First-principles data

According to r2SCAN+rVV10, the reaction O-AlMe(OiPr)* + H2O → O-AlMe(OH)* + iPrOH (co-reactant's ligand exchange; following O-H* + AlMe2(OiPr) → O-AlMe(OiPr)* + CH4; the grafted Al is bonded to one O and one OH of the surface) on OH-terminated α-cristobalite SiO2(101) with 4.9 OH nm⁻² as single silanols (simulation box cross-sectional area: 1.63 nm2) (remark: charges from the smooth valence density) has a transition-state Bader charge of the reacting aluminum atom of 2.42 e.

According to PBEsol on HSE06 geometries, a complex of Ca replacing Hf and N replacing O in baddeleyite-type hafnium(IV) oxide (charge +1, spin 1, on the O site with 3 Hf at a mean 2.08 Å, about C1 symmetry, nucleus: O with 1 N at 1.26 Å, 2 Hf at 2.30 to 2.36 Å and 1 Ca at 2.43 Å, 1.26 Å from the atom with the most spin) has a ¹⁷O isotropic hyperfine coupling constant of -7.62 MHz, an anisotropic part b of the ¹⁷O hyperfine interaction (A∥ = a_iso + 2b) of 19.6 MHz, a ¹⁷O C_Q of -7.79 MHz and a Voronoi atomic spin population ρ of 0.459 electrons.

At the DD-r2SCAN level, a complex of Zr replacing Al and Zr replacing Al in alpha-aluminum(III) oxide (charge-state-specific ground-state geometry) (remark: the supercell may bias an open shell's anisotropy; not checked against measurements) shows a P_min (q = -1, E_F at VBM), lowest principal value of the elastic dipole tensor P_ij (P > 0 for expansion) of 33.9 eV, an elastic dipole P_mid (intermediate eigenvalue, positive for outward expansion of the crystal), charge -1, E_F = VBM of 46.0 eV and a largest eigenvalue of the defect force-dipole tensor at charge -1, with the Fermi level at the valence band edge (positive when the defect expands the lattice) of 57.9 eV.

According to ωB97M-V//r2SCAN+rVV10, CO adsorbed on fluorinated monoclinic ZrO2(001) with 7.5 bridging F per nm² (molecular adsorption, coverage 0.93 nm⁻²) (remark: not checked against measurements) has a binding energy to the surface (negative if bound) of -0.53 eV.

At the HSE06-D3(BJ)//r2SCAN+rVV10 level, the etch step F2(g) → F (on a further Ge) + F (on a further H), with the surface's Ge-Ge and Ge-H parted, which frees HF, with the surface's Ge-Ge formed (the first reaction of F2 near the Ge-Ge back bond of (*Ge)(*GeH)GeF2; once the site has reacted with 1 HF) on (110) surface of germanium with every outermost atom terminated by a single hydrogen atom (simulation box with 1.36 nm² in-plane area) (remark: its k-points omit Γ, so the gap may be too wide) shows a calculated pre-reaction bandgap of the thin slab with surface states of 2.41 eV, a vacuum-referenced highest occupied eigenvalue of the slab prior to the step of -5.42 eV, an energy of the lowest unoccupied state of the initial slab, referenced to vacuum of -3.01 eV and a calculated energy gap E_g of the thin slab with its surface states after reaction, before product desorption of 1.82 eV.

According to detailed balance with unit sticking on optB88-vdW//rev-vdW-DF2, SiHCl3 on the Si-terminated ZrSi2(021) surface (axes c < a < b) (remark: the same calculation in rev-vdW-DF2 missed its lab check on binding energies) has a base-10 logarithm of the desorption rate constant in s⁻¹ at 200 °C of 11.4, a base-10 logarithm of the desorption rate constant in s⁻¹ at 300 °C of 12.1 and a base-10 logarithm of the desorption rate constant in s⁻¹ at 400 °C of 12.6.

At the PBEsol on HSE06 geometries level, Ir replacing Si in 4H-carborundum (4H polytype, charge -1, spin 1, on the hexagonal site of Si, about Cs symmetry, nucleus: Ir with 4 C at 2.01 to 2.08 Å, part of the defect and with the most spin) (remark: transition-metal guests' couplings missed their lab check; the ground state is unsure; much of the isotropic part may be the PAW potential's error; the PAW potential made test molecules' isotropic parts too large; the orbital term is left out, and may be large; the isotropic part lacks core polarization) shows an A_iso(¹⁹³Ir) of -10.2 MHz.